1. Cd2Zn2S3Se [P3m1]: GGA-PBEsol computed electronic band gap 0.7 eV
2. FeMnNiPt [P4/mmm]: MACE-MPA-0 (machine-learned potential) Hill shear modulus 90.04 GPa, polycrystalline Young's modulus (Hill) 233.0 GPa, C11 260.1 GPa, C12 111.5 GPa, C13 169.3 GPa, C33 312.6 GPa
3. AgCu2Ga [P4/mmm]: GGA-PBEsol lowest zone-centre optic mode frequency (negative when imaginary) 119.3 1/cm
4. antifluorite Na2Se: GGA-PBEsol lowest zone-centre optic mode frequency (negative when imaginary) 158.5 1/cm
5. ordered RbBr0.75Cl0.25 [Im-3m]: r2SCAN+D4 K_0 19 GPa
6. Fe2Pt3Ni3 [P4mm], +1.5% biaxial strain in the (001) plane: GGA-PBEsol lattice strain perpendicular to the (001) planes -1.931 %
7. KNbO3 [Amm2]: GGA-PBEsol computed electronic band gap 2.0 eV
8. BaLaZr2O6 [Fm-3m]: r²SCAN Hill shear modulus 56.72 GPa, polycrystalline Young's modulus (Hill) 153.0 GPa, C11 322.1 GPa, C12 92.13 GPa, C44 33.84 GPa, Hill-averaged Poisson ratio 0.349
9. VMo2CrN4 [P-3m1]: LAK atomic volume 10 Å3/atom
10. KLiTe [P4/nmm], -2% biaxial strain in the (001) plane: GGA-PBE strain energy per atom 3.234 meV atom⁻¹, average in-plane stress (tensile positive) -0.769 GPa
11. ordered ZnGa0.5Al1.5O4 [Cm], +1.6% biaxial strain in the (100) plane: GGA-PBEsol strain energy per atom 5.753 meV atom⁻¹, average in-plane stress (tensile positive) 5.859 GPa
12. NaFeMnO4 [Imma], +0.75% uniaxial strain along [001]: GGA-PBE longest Na–X distance (X = first-shell neighbor) 2.176 Å, average strain perpendicular to the loading direction -0.315 %
13. CaCuSi [P-62m]: GGA-PBEsol average DOS within approximately ±0.2 eV of the Fermi level 0.503 states/eV per atom, Hill shear modulus 45.36 GPa, polycrystalline Young's modulus (Hill) 113.9 GPa, C11 117.2 GPa, C12 48.76 GPa, C13 55.34 GPa
14. cubic perovskite BaSnO3, -0.5% uniaxial strain along [111]: GGA-PBEsol (remark: without LO-TO splitting) highest optical phonon frequency at Γ 616 1/cm [lab value: BaSnO3 (cubic perovskite, Pm-3m): highest zone-centre phonon = 723 cm⁻¹ (single crystal, LO3 mode, flux-grown, far-IR spectroscopy)]
15. high quartz (SiO2), +1.5% uniaxial strain along [1-100]: r²SCAN average strain perpendicular to the loading direction -0.489 %
16. Ta4AlC3 MAX phase, -2.4% biaxial strain in the (0001) plane: r²SCAN lattice strain perpendicular to the (0001) planes 1.890 %